DFT results

the gas-phase dissociative electron attachment e⁻ + EtPO3H2 → CH3CH2P(O)OH + OH⁻, parent molecule: ethylphosphonic acid; r2SCAN-D4//ωB97X-D3(BJ) (remark: not checked against measurements); thermochemical threshold E_th(0 K): 3.24 eV
the gas-phase dissociative ionization e⁻ + Sn(vinyl)2 → Sn(vinyl)⁺ + C2H3 + 2 e⁻; CCSD(T)//ωB97X-D3(BJ) (remark: not checked against measurements); thermochemical threshold E_th(0 K): 9.55 eV
electron-impact ion-pair formation from gas-phase Si(SiH₃)Cl₂ producing SiCl₂⁻ and SiH₃⁺; r2SCAN-D4//ωB97X-D3(BJ) (remark: not checked against measurements); thermochemical threshold E_th(0 K): 8.68 eV
reaction SiH₃(NSi₂H₆)(g) + e⁻ → SiH₃⁻(g) + NSi₂H₆(g); B2GP-PLYP-D3(BJ)//ωB97X-D3(BJ) (remark: not checked against measurements); thermochemical threshold E_th(0 K): 3.46 eV
the gas-phase dissociative electron attachment e⁻ + PhSH → Ph⁻ + SH, parent molecule: benzenethiol; ωB97M-V//ωB97X-D3(BJ) (remark: not checked against measurements); thermochemical threshold E_th(0 K): 2.62 eV
gas-phase ion-pair formation e⁻ + SiH2(NCMe) → SiH(NCMe)⁺ + H⁻ + e⁻, NCMe: acetonitrile; r2SCAN-D4//ωB97X-D3(BJ) (remark: not checked against measurements); thermochemical threshold E_th(0 K): 8.79 eV
gas-phase ion-pair formation e⁻ + HfCp2H2 → HfCpH2⁺ + Cp⁻ + e⁻; r2SCAN-D4//ωB97X-D3(BJ) (remark: not checked against measurements); thermochemical threshold E_th(0 K): 9.43 eV
gas-phase dissociative electron attachment e⁻ + NHSiMe3 → (CH3)3SiN + H⁻, parent molecule: trimethylsilylaminyl radical; ωB97M-V//ωB97X-D3(BJ) (remark: not checked against measurements); thermochemical threshold E_th(0 K): 3.31 eV